Within MACE-MPA-0 (machine-learned potential), the (10-10) surface of Sc2TiB6 (P6/mmm) (18.5 Å film) is found to have a surface energy of 2.70 J/m2. CaCu2O3(100) (Pmmn) (t_film = 6.1 Å) was studied in DFT-r2SCAN, where its surface energy equals 0.91 J/m2. Within r²SCAN+D4, the (11-20) surface of GaAlAsSb (R3m) (10.4 Å film) is found to have a surface energy of 0.71 J/m2. The (110) surface of Mg2AuAg (Fm-3m) (13.9 Å film) was studied in r²SCAN+D3(BJ)-ATM+SOC, where its surface energy equals 1.12 J/m2. Within SevenNet-l3i5 (machine-learned potential), MnCu3Al4(110) (P4/mmm) (t_film = 6.2 Å) is found to have a surface energy of 1.33 J/m2. HfPtPd2(100) (I4/mmm) (t_film = 4.0 Å) was studied in r²SCAN+D3(BJ), where its surface energy equals 2.45 J/m2. Within DFT-HSE06, Sc4SiSe3(100) (I4/mmm) (t_film = 10.8 Å) (remark: doubtful: it includes the strain energy of another functional's geometry) is found to have a surface energy of 0.59 J/m2. cubic HgF2(110) (t_film = 21.5 Å) was studied in DFT-HSE06, where its surface energy equals 0.40 J/m2. Within PET-OMAD-S (machine-learned potential), In3Ga2P5(100) (I-4m2) (t_film = 6.0 Å) is found to have a surface energy of 0.79 J/m2. TaNb2CrN2(100) (P4/nmm) (t_film = 4.6 Å) was studied in DFT-HSE06 (remark: doubtful: it includes the strain energy of another functional's geometry), where its surface energy equals 2.92 J/m2. The (10-10) surface of CaMgAu2 (R-3m) (9.4 Å film) was studied in DFT-HSE06 (remark: doubtful: it includes the strain energy of another functional's geometry), where its surface energy equals 0.83 J/m2. CuBSSe(010) (Cc) (t_film = 14.4 Å) was studied in PET-OMAD-S (machine-learned potential), where its surface energy equals 0.39 J/m2. The (11-20) surface of AgAlSe2 (R-3m) (3.7 Å film) was studied in SCAN (remark: doubtful: it includes the strain energy of another functional's geometry), where its surface energy equals 0.13 J/m2. The (10-10) surface of MnCuGa (P-62m) (14.1 Å film) was studied in PET-OMat-S (machine-learned potential), where its surface energy equals 1.30 J/m2. Within DFT-PBEsol, the (010) surface of K2PdS2 (Cmc21) (22.9 Å film) is found to have a surface energy of 0.54 J/m2. Within DFT-PBEsol, the (10-10) surface of CaAu2In (P63/mmc) (4.1 Å film) is found to have a surface energy of 1.07 J/m2.